HSE06 hybrid DFT predicts that H interstitial (H_i) near the interface, o-Hf<sub>0.5</sub>Zr<sub>0.5</sub>O<sub>2</sub>(100) on a-Al<sub>2</sub>O<sub>3</sub> (1.4 Å into the orthorhombic Hf0.5Zr0.5O2 from interface 1, bonded to 1 O + 1 Zr at charge +1, bonded to 2 Hf + 1 Zr at charge -2) (remark: one site in one model; this method missed its lab check) has a Fermi-contact term A<sub>iso</sub> for Zr-91, atom of highest spin density, q = -2 of 93.7 MHz.